Simulation summary

HSE06@PBE predicts that orthorhombic MgSiAs2O8 (Amm2) (+2% uniaxial deformation along [010]) has a calculated band gap of 4.06 eV. HSE06@PBE gives Hf2SnS6 (P-3m1) a calculated band gap of 1.74 eV. As measured, unstrained C (diamond, Fd-3m) has a band gap of 5.4 eV (298 K). HSE predicts that diamond (carbon) (+3% (001) biaxial strain) has a calculated band gap of 4.25 eV. HSE06@PBE predicts that tetragonal HfSnO3 (I4/m) has a calculated band gap of 2.41 eV.